First-principles data

formula & symmetry & system & theory & remark & result \\
\hline
Cd3Se2Te & Cmc21 & neutral Se-on-Cd antisite (next to 3 Se and 1 Te), 36-atom cell & HSE06@PBE & - & computed widest gap near the Fermi level 1.473 eV; computed gap between filled and empty levels 1.473 eV \\
Cu3Au-type ScPt$_{3}$ & - & substitutional yttrium on the scandium site, 1 in every 8 substituted & PBE & - & substitution energy 0.35 eV \\
NiAuSn$_{2}$ (10-10) surface & #164 & t$_{film}$ = 10.9 Å & PBEsol & doubtful: it includes the strain energy of another functional's geometry & surface energy 0.97 J/m² \\
Mo$_{2}$S$_{3}$Se & #12 & - & LDA (VWN) & - & computed smallest direct gap 1.363 eV \\